First-principles data

We ran HSE06 at r2SCAN's lattice on N on As's site next to Si on Ga's site in zinc-blende GaAs [F-43m] (charge -1, Cs symmetry) and found that its d(Si–N) at the defect (64-atom host supercell, 1 k-point) is 1.720 angstrom.